Compound; Space group; System; Method; Remark; Result
Fe6AlGe; P-6m2; -; r2SCAN; -; "DOS within ~0.4 eV of E_F 0.578 states/eV per atom; spin polarisation in the vicinity of the Fermi level -37.29 %; largest atomic spin magnetic moment 2.662 μ_B"
Mo5B2P; I4/mcm; Ta substituting for Mo (site 3 of 3), 5% Ta; r2SCAN; -; DOS within ~0.4 eV of E_F 0.599 states/eV per atom
TaNb3Au8; Immm; -; PBEsol; -; "DOS within ~0.4 eV of E_F 0.351 states/eV per atom; Voigt–Reuss–Hill shear modulus 76.36 GPa; VRH-averaged elastic modulus E 204.4 GPa; frequency of the highest optical mode at Γ in the computed cell 202.1 1/cm; energy of mixing ΔE_mix (reference states: NbAu2 and TaAu2, both in space group P6/mmm) -1.294 meV atom⁻¹; VRH Poisson's ratio 0.338"
Sr2Ni4SnAs3; P-4m2; Ga_{Sn} center, 1 in 4; HSE12s; -; DOS within ~0.4 eV of E_F 0.410 states/eV per atom
rock-salt NbC; Fm-3m; Na substituting for Nb, 1 in 16; HSEsol; -; DOS within ~0.4 eV of E_F 0.299 states/eV per atom
MgCr5Se8; I-4m2; -; MVS; -; "DOS within ~0.4 eV of E_F 0.291 states/eV per atom; spin polarisation in the vicinity of the Fermi level 99.96 %; largest atomic spin magnetic moment 3.720 μ_B"
Ta3Mo2Cr3N4; P4mm; neutral Ta vacancy (site 3 of 3), 48-atom cell; r2SCAN+rVV10; doubtful; "DOS within ~0.4 eV of E_F 0.349 states/eV per atom; spin polarisation in the vicinity of the Fermi level -5.03 %; M_tot per cell 7.725 μ_B; largest atomic spin magnetic moment 2.227 μ_B"
AuCu6In; P-6m2; neutral Cu vacancy (site 2 of 2), 24-atom cell; PBEsol+D3; -; DOS within ~0.4 eV of E_F 0.290 states/eV per atom